Calculated properties

At the r²SCAN+rVV10 level, P2TeSe6 [R3, #146] (300 K) shows a phonon frequency below which 50% of the heat is carried of 28 cm^-1 and a phonon frequency below which 90% of the heat is carried of 99 cm^-1.
At the r²SCAN+rVV10 level, BiSiTe3 [R-3, #148] shows a vib. free energy (50 K) of 24 meV atom⁻¹, a vib. free energy (100 K) of 16 meV atom⁻¹, a vib. free energy (200 K) of -13 meV atom⁻¹, a vib. free energy (298 K) of -53 meV atom⁻¹, a vib. free energy (600 K) of -219 meV atom⁻¹ and a vib. free energy (1000 K) of -498 meV atom⁻¹.